According to r²SCAN, the (010) surface of Cu7Zn2Ga2 (Imm2) (10.8 Å film) has a density of states within about 0.2 eV of the Fermi energy of 0.285 states/eV per atom. At the r²SCAN+SOC level, the Lu_{W} defect in D019 WIr3 (substitution level 1/6) (remark: doubtful: it includes the strain energy of another functional's geometry) shows a substitution energy E_sub of -1.4 eV. At the LAK level, BeAs2 (C2/c) (remark: doubtful: it includes the strain energy of another functional's geometry) shows a heat of formation of -0.2 eV/atom. At the MS1 level, La8Sb3As2S3 (C2/m) shows an average volume per atom of 30 Å³ per atom.